crystal & space group & case & method & remark & result \\
\hline
gaseous PH2(hmds) & - & name: (bis(trimethylsilyl)amino)phosphine & binary-encounter-Bethe (BEB) theory on Hartree-Fock orbitals with an ωB97M-V threshold & not checked against measurements & k$_{iz}$ (Maxwellian, T$_e$ = 2 eV) 6.8e-16 m³/s; k$_{iz}$ (Maxwellian, T$_e$ = 3 eV) 5.5e-15 m³/s; k$_{iz}$ (Maxwellian, T$_e$ = 5 eV) 3.7e-14 m³/s; k$_{iz}$ (Maxwellian, T$_e$ = 10 eV) 2e-13 m³/s \\
Lu-substituted Pbca HfO$_2$ (antipolar orthorhombic), Lu/(all cations) = 6.25%, compensating O vacancy site fraction = 1.56% & - & film constrained in plane to the (001) net of the polar phase, biaxially strained by 0%, own lowest-energy orientation, alloy modeled by one Hf$_{30}$Lu$_2$O$_{63}$ SQS & r²SCAN+rVV10 & - & average Bader charge of Lu 2.20 e; average Bader charge of Hf 2.73 e; average Bader charge of O -1.37 e \\
clean Cu(111) & - & Zr atom (bonded to 4 N, and to Cu of the surface) of intact adsorbed Zr(NEtMe)4, coverage = 0.67/nm2 & r²SCAN on r²SCAN+rVV10 geometries & - & net Bader charge of the zirconium atom in the ground state 2.28 e; Bader charge of Zr with the core hole (hole charge included) 2.09 e; gain in QTAIM electron population of the adsorbate due to the core hole (exaggerates the charge transfer) 0.75 \\
ZB indium(III) phosphide & - & palladium replacing indium (PdIn), total magnetization (μB): 3 for q = 0, 2 for q = -1 & DFT (r2SCAN) & the spin is unsure; such values missed their lab check & photoluminescence linewidth at 0 K for recombination of a conduction-band electron with the defect in charge state 0 0.12 eV; FWHM at 0 K of the luminescence from hole capture by a centre of charge -1 0.12 eV \\
diamond-cubic germanium & - & phosphorus–sulfur defect pair (PGe–SGe), at the measured lattice, charge +1, C3v symmetry, local vibrational mode: the 2nd highest of 2, 2-fold degenerate & DFT (PBEsol) & - & harmonic vibrational frequency (64-site supercell, single k-point) 294 cm^-1 \\
In-Ga-O in the amorphous phase (In:Ga at. ratio 2:1) & - & O atom (bonded to 3 In; 3.24 Å from the defect) at an O vacancy (charge +2; the missing O was bonded to 4 In; nearest metals In at 1.8 Å, In at 2.3 Å, In at 2.5 Å, In at 2.8 Å and Ga at 3.5 Å) & LAK on r²SCAN geometries & such values missed their lab check; a learned potential made the glass; includes a lasting rearrangement of the glass & ¹⁷O quadrupolar coupling constant C_Q 5.03 MHz \\
In-Ga-O in the amorphous phase (In:Ga at. ratio 1:5) & - & O atom (bonded to 1 In and 2 Ga; 2.26 Å from the defect) at an O vacancy (charge 0; the missing O was bonded to 3 Ga; nearest metals Ga at 1.4 Å, Ga at 1.8 Å, Ga at 2.2 Å, Ga at 3.4 Å and Ga at 3.4 Å) & LAK on r²SCAN geometries & such values missed their lab check; a learned potential made the glass & ¹⁷O quadrupolar coupling constant C_Q 5.56 MHz \\
diamond cubic Si & Fd-3m & interstitial Mg, charge +1, spin 1/2, about Td symmetry, nucleus: Si with 4 Si at 2.34 to 2.35 Å, 4.84 Å from the atom with the most spin, mean of 4 alike & DD-PBE0 on HSE06 geometries & probably depends on the cell's size; sensitive to the k-mesh & spin density integrated over the atom's Voronoi cell 0.026 electrons \\
bare Al(111) & - & Hf atom (bonded to 4 N, and to 2 Al of the surface) of intact adsorbed Hf(NEtMe)4, coverage 0.69 per nm² & RPBE ΔSCF on r²SCAN+rVV10 geometries & its lab check passed, but had no case like this; its calibration, in a metal, may not carry over; less sure for a transition metal in a compound & BE(Hf 4f7/2) relative to the Fermi edge with single-line experimental calibration 15.79 eV \\
amorphous indium gallium zinc oxide with an atomic ratio of In:Ga:Zn = 1:3:2 & - & O atom (bonded to 2 In, 1 Ga and 1 Zn; to 1 In, 1 Ga and 2 Zn without the defect; 3.95 Å from the defect) at interstitial H (charge +1; as a hydroxyl; nearest metals Zn at 2.3 Å, In at 2.6 Å, Ga at 2.8 Å, Zn at 2.9 Å and Ga at 2.9 Å) & DFT (r2SCAN) & not checked against measurements; a learned potential made the glass; includes a lasting rearrangement of the glass; without the cell's charged background, about 0.2 eV higher per unit of positive charge; with the core hole its sign may differ & initial-state oxygen 1s core-electron binding energy minus its mean value in the film without defects 0.39 eV; O 1s BE shift (initial state only, same atom, defective minus pristine) 0.41 eV \\
wurtzite GaN & P63mc & Mn on Ga's site next to S on N's site, in its lowest form at each charge & hybrid DFT (HSE06) & the pair may not be bound; a doubtful electronic state; it may have changed its form; not checked against measurements & shift of the defect formation energy on +1.5% hydrostatic volume change, q = +2, Fermi level pinned at the valence band maximum -252 meV \\
Zr adatom on free-standing O-doped 1H-WS$_2$ monolayer (one upper-face S replaced by O) & - & at the highest point of the minimum-energy path through the sheet & r²SCAN+rVV10 & - & nearest-neighbour Zr–W distance 2.55 Å; E$_{def}$ of the sheet 8.89 eV \\